Q: What does r²SCAN give for the substitutionally P-doped Σ5 (310)[001] symmetric tilt GB in fcc Cu (one P atom per 0.20 nm² of boundary, pulled along its normal at 0 K with the lateral lattice held, 40-site bicrystal 3.6 Å across at its narrowest with boundaries 12 Å apart) (remark: not checked against measurements)?
A: The change in peak tensile stress relative to the pristine grain boundary is -30.2 %.

Task: estimate the r²SCAN result for cubic ruthenium monosilicide (#221) (under a constant hydrostatic tension of 2 GPa, in tension along [111], other stresses relaxed, stress and strain counted from the hydrostatic state).
Answer: transverse strain ε_⊥ orthogonal to [1-10] and the load under an applied tensile strain of 1% -0.4 %, transverse strain ε_⊥ orthogonal to [1-10] and the load under an applied tensile strain of 2.5% -0.9 % and transverse strain ε_⊥ orthogonal to [1-10] and the load under an applied tensile strain of 5% -1.6 %

Task: estimate the PBE0-D3(BJ) on r2SCAN+rVV10 geometries result for the reaction Ti-O + H2S → Ti-SH + H-O of one molecule with one Ti-O bond in a-TiO2 (at one 1.94 Å bond picked as typical, with the attacked Ti bonded to 6 O, and the leaving O to 3 Ti at angles of 113° and 134° to the bond) (remark: a learned potential made the glass; the molecule splits at another bond first).
Answer: theoretical product-state energy gap of the cell at the Gamma point 3.79 eV

Q: What does LAK on r2SCAN geometries give for a Zn atom (with a share of the trapped electrons; neighbours O at 1.94, 1.98 and 1.99 Å; nearest metal In at 2.72 Å; 2.77 Å from the defect) at interstitial H (charge -1; as a hydroxyl; nearest metals Zn at 2.4 Å, Zn at 2.4 Å, Zn at 2.6 Å, Zn at 2.8 Å and In at 2.9 Å) in amorphous oxide of In and Zn in the atomic ratio 1:5 (remark: such values missed their lab check; a learned potential made the glass; it may ionize in a larger cell; metals trap two of the electrons, and in HSE06 such forms are almost never as stable as charge +1)?
A: The ⁶⁷Zn quadrupole coupling constant (C_Q) is -12.3 MHz and the EFG tensor asymmetry is 0.71.

Q: What does r2SCAN+rVV10 give for the band of the symmetric Si-Cl stretch of Cl bonded to Si (one mode per cell) at the reacting site after the step O-SiMe3* + SiCl4 → O-SiCl3* + SiMe3Cl (earlier: SiMe3(NMe2) binds at O-H and loses NMe2 as HNMe2) on (101)-oriented alpha-cristobalite SiO2 with 4.9 Q3 Si-OH surface sites per nm² (1.6 nm² cell) (remark: the product may have lower forms; less sure, as it couples to atoms that were held)?
A: The contrib. of named motion to band is 77 %.

Task: estimate the r²SCAN result for an O atom (bonded to 3 In and 1 Zn; 3.44 Å from the defect) at interstitial H (charge +1; as a hydroxyl; nearest metals In at 2.5 Å, Ga at 2.6 Å, In at 2.7 Å, In at 2.7 Å and In at 2.7 Å) in In-Ga-Zn oxide (amorphous, 3:1:1 metal atomic ratio) (remark: not checked against measurements; a learned potential made the glass; without the cell's charged background, about 0.2 eV higher per unit of positive charge; with the core hole its sign may differ).
Answer: initial-state O 1s binding energy relative to the average for oxygen in the defect-free film 0.92 eV and initial-state O 1s core-level shift (CLS) from the same atom's binding energy in the pristine structure 0.34 eV

Q: What does HSE06 give for Pd incorporated on the Zn sublattice (Pd_Zn) in cubic Zn4SeS3 (#215) (an ordered alloy)?
A: The closest palladium–sulfur distance, charge state -2 is 2.38 angstrom and the off-centre displacement of the Pd atom at charge -2 is 0.87 angstrom.

Task: estimate the r²SCAN result for Si incorporated on the Al sublattice (Si_Al) in α-aluminum(III) oxide (#167) (net spin 1 μB at charge 0 and 0 μB at charge -1, in a metastable form at charge -1) (remark: one charge is never the lowest (negative U); such values missed their lab check).
Answer: PL FWHM (0 K, hole capture, initial charge -1) 0.85 eV

Task: estimate the RPBE on rescaled rev-vdW-DF2 geometries result for a substitutional Zr impurity at a lattice site 2.4 Å beneath the (111) surface of Al (remark: the same calculation in rev-vdW-DF2 missed its lab check on pure metals).
Answer: Zr-for-Al substitution energy vs. solid zirconium and aluminum -1.06 eV and segregation energy relative to the equivalent site 4.7 Å below the surface (negative if this site is favored) 0.25 eV

Task: estimate the RPBE-D3(0) on r2SCAN+rVV10 geometries result for the system of one Ar atom and a single unsupported 1H-WSe2 sheet without defects (remark: r2SCAN+rVV10 missed its lab check on the few such cases measured; bonds of the sheet break open; new bonds form within the sheet; assumes that the spin changes freely; partly strain, at r2SCAN+rVV10's lattice constant).
Answer: ΔE‡ for passage through the sheet from the physisorption well 10.53 eV and energy barrier from the in-pore well to the highest point of the permeation path 0.024 eV

Q: What does r2SCAN ΔSCF on r2SCAN+rVV10 geometries give for a C atom (in C5H12CuSi; bonded to H, C, Si and Cu) of the adsorbed product of the step O-H* + Cu(hfac)(vtms) → O-Cu(vtms)* + Hhfac (vtms = vinyltrimethylsilane) on hydroxylated (-111) surface of monoclinic HfO2 with 2.3 terminal and 2.3 bridging OH groups per nm² (coverage 0.76 per nm²) (remark: its lab check passed, but had no case like this; the product may have lower forms; less sure, as electrons probably drifted into a level that the hole pulls down)?
A: The C 1s core-level binding energy (CLBE, from the surface's pre-adsorption vacuum level, aligned to one measured peak) is 289.33 eV.

Task: estimate the r2SCAN+rVV10//rev-vdW-DF2 result for the reaction CoO(iPr-amd)* → Co(iPr-amd)* + O* on Co(0001) (iPr-amd: N,N'-diisopropylacetamidinate) (remark: the same calculation in rev-vdW-DF2 missed its lab check; the barrier may be far too high, as the path may not begin at the reactant's lowest pose).
Answer: E_a from the adsorbed reactant 0.79 eV

Task: estimate the ωB97X-D3(BJ) result for the transition state of the gas-phase ligand exchange SiHCl3 + Si(CH3)3(N(CH3)2) → SiCl3N(CH3)2 + SiH(CH3)3 (singlet path).
Answer: imaginary frequency magnitude 173 cm-1, additional inter-reactant Si–Si bond distance 2.84 angstrom, Mayer bond order for the extra Si-Si bond linking the two reactants 0.17 and sum of Hirshfeld charges on the atoms of the first reactant -0.15 e

Task: estimate the BEEF-vdW on rev-vdW-DF2 geometries result for an ordered monolayer of the thiol C4H10S (R-SH → RS* + H*, R = butyl, H* on a surface anion) on bare AlN(10-10) (remark: not checked against measurements; a small difference, which magnifies errors).
Answer: reaction energy per additional molecule as coverage goes from 2.59 to 3.24 nm⁻² (negative if favourable) -3.2 eV and reaction energy per additional molecule as coverage goes from 3.24 to 4.32 nm⁻² (negative if favourable) -2.7 eV

Q: What does G0W0@ωB97X-D3(BJ)//ωB97X-D3(BJ) give for gaseous Mo(O2CH)2 (name: bis(formato)molybdenum) (remark: not checked against measurements)?
A: The ionisation energy of occupied level 7, counted from the highest, degenerate levels grouped is 12.4 eV, the ionisation energy of occupied level 8, counted from the highest, degenerate levels grouped is 13.1 eV, the ionisation energy of occupied level 9, counted from the highest, degenerate levels grouped is 15.7 eV, the ionisation energy of occupied level 10, counted from the highest, degenerate levels grouped is 16.0 eV, the ionisation energy of occupied level 11, counted from the highest, degenerate levels grouped is 16.5 eV and the ionisation energy of occupied level 12, counted from the highest, degenerate levels grouped is 16.8 eV.

Q: What does r²SCAN give for an In atom (bonded to 5 O; to 4 O without the defect; 3.61 Å from the defect) at interstitial H (charge -1; as a hydroxyl; nearest metals In at 2.6 Å, In at 2.7 Å, In at 2.8 Å, In at 3.5 Å and In at 3.6 Å) in amorphous In2O3 (remark: not checked against measurements; a learned potential made the glass; the structure isn't a minimum in HSE06; it may ionize in a larger cell; metals trap two of the electrons, and in HSE06 such forms are almost never as stable as charge +1; includes a lasting rearrangement of the glass; without the cell's charged background, about 0.2 eV higher per unit of positive charge; with the core hole its sign may differ)?
A: The initial-state In 1s binding energy relative to the average for indium in the defect-free film is 0.37 eV and the initial-state In 1s core-level shift (CLS) from the same atom's binding energy in the pristine structure is 0.03 eV.

Q: What does optB86b-vdW on r2SCAN geometries give for Ir migration by the vacancy mechanism in NiSi (Pnma) (on Ni's site, paired with a vacancy of Ni, axes b < a < c) (remark: not checked against measurements)?
A: The E_b(solute–vacancy), with E_b > 0 for attraction is 0.10 eV.

Q: What does r²SCAN give for interstitial O near the interface of amorphous HfO2 on amorphous InGaZnO4 (3.2 Å into the amorphous HfO2 from interface 2, bonded to 1 Hf + 1 O at charge +2, bonded to 1 Ga + 2 In + 1 Zn at charge -2) (remark: one site in one model; one charge is only metastable; the glass itself may hold the carrier; the defect moves or rebonds away from this site; its depth differs with its charge; the same calculation in HSE06 missed its lab check)?
A: The ε(+1/0) − E_VBM, a-InGaZnO4 is -0.24 eV.

Q: What does HSE06 on r2SCAN geometries give for an O atom (bonded to 1 In and 2 Ga; 3.50 Å from the defect) at interstitial H (charge +1; as a hydroxyl; nearest metals Ga at 2.4 Å, In at 2.6 Å, Ga at 2.7 Å, In at 2.7 Å and Ga at 2.8 Å) in amorphous oxide of In and Ga in the atomic ratio 2:1 (remark: such values missed their lab check; a learned potential made the glass)?
A: The ¹⁷O quadrupolar coupling constant C_Q is 4.01 MHz.

Q: What does HSE06 give for Ni on Hf's site in HfSiO4 (I41/amd) (charge -1, spin 3/2, about Cs symmetry, nucleus: Si with 4 O at 1.62 Å, 2.82 Å from the atom with the most spin) (remark: the isotropic part lacks core polarization)?
A: The smallest-magnitude principal value of the ²⁹Si hyperfine tensor is 4.54 MHz, the ²⁹Si A-tensor principal component of second-largest magnitude is 5.25 MHz and the largest-magnitude principal value of the ²⁹Si hyperfine tensor is 6.49 MHz.

Q: What does optB88-vdW on rev-vdW-DF2 geometries give for an ordered monolayer of the thiol C7H8S (R-SH → RS* + ½ H2, R = benzyl) on adsorbate-free Ta(110) surface (5.21 molecules per nm², 2 per cell) (remark: not checked against measurements; noisy by about 0.05 eV)?
A: The work function of the bare surface is 4.99 eV.

Q: What does rev-vdW-DF2 give for a heterobilayer with PtS2 on top of polar CuBiP2S6 (√3×√3 on 1×1 cells, rotated by 30°, the polar layer strained to fit, the polar layer's dipole towards PtS2, which lies on its side with the Cu) (remark: not checked against measurements; this method probably binds layers somewhat too strongly)?
A: The interlayer BE is 19.51 meV/Å^2.

Q: What does r2SCAN+rVV10 give for a free-standing (010) slab of antipolar orthorhombic (Pbca) ZrO2 with 6 cation layers (indexed on a 10.1 × 5.3 × 5.1 Å cell, with 2 HF taken up on each face per 51 Å² cell) (remark: not checked against measurements)?
A: The percentage change from bulk in the separation of cation layers 1 and 2 (labelled from the surface inwards, mean of upper and lower faces) is -1.2 %, the percentage change from bulk in the separation of cation layers 2 and 3 (labelled from the surface inwards, mean of upper and lower faces) is 0.4 % and the percentage change from bulk in the separation of cation layers 3 and 4 (labelled from the surface inwards, mean of upper and lower faces) is -0.2 %.

Q: What does HSE06 on r2SCAN+rVV10 geometries give for Pb-doped Sr4Ti3O10 (Ruddlesden-Popper phase, 2 Sr replaced per 2 formula units) (lowest arrangement found, stress-free, space group P-1) (remark: not checked against measurements)?
A: The theoretical E_g is 2.7 eV.